Computed values

| Crystal | Symmetry | Case | Method | Remark | Magnetic moment [μB per atom] |
|---|---|---|---|---|---|
| Cr2Zr2CN3 | Imm2, no. 44 | alternating spin-up and spin-down (001) planes | DFT-r2SCAN | - | 0.00 |
| Ni2PdFeN | P4/mmm, no. 123 | - | TM | - | 0.81 |
| NbVO4 | P21/m, no. 11 | sheared by +2.25% between the [001] and [100] axes | AM05 | - | 0.32 |
| CuAuCo2N | P4/mmm, no. 123 | - | DFT-PBEsol | not the ground state | 0.00 |
| Pd3Au4FeMn | P-1, no. 2 | ordered P-1 structure with 100% unlike-atom pairs | DFT-PBEsol | - | 0.85 |
| PdCr2Te6 | P-31m, no. 162 | uniaxially strained by +1% along [11-20], zero transverse strain | rev-vdW-DF2 | - | 0.56 |
| Zr2Ti2Cr3N7 | R3m | - | optPBE-vdW | - | 0.48 |
| VMgO3 | Cmcm, no. 63 | - | DFT-HSE06 | - | 0.20 |
| BiMn2Na3O6 | C2/m, no. 12 | at 15 gigapascals | DFT-r2SCAN | - | 0.00 |
| MnCuTl2Cl6 | C2/m, no. 12 | parallel spin alignment | HSE12 | - | 0.40 |
| Li14Mn2O9 | P-3 | +1% biaxial strain in the (0001) plane | AM05 | - | 0.40 |
| SnVO2 | R-3m, no. 166 | - | DFT-PBEsol | - | 0.46 |
| Cu3Ag3Co2 | Amm2, no. 38 | - | SCAN+rVV10 | - | 0.47 |
| Co3CePu4 | I4/mcm, no. 140 | - | PBEsol+SOC | - | 2.20 |
| Co16MoFe | C2/m, no. 12 | - | HISS | - | 1.90 |
| InNi4U | F-43m, no. 216 | - | DFT-PBEsol | - | 0.04 |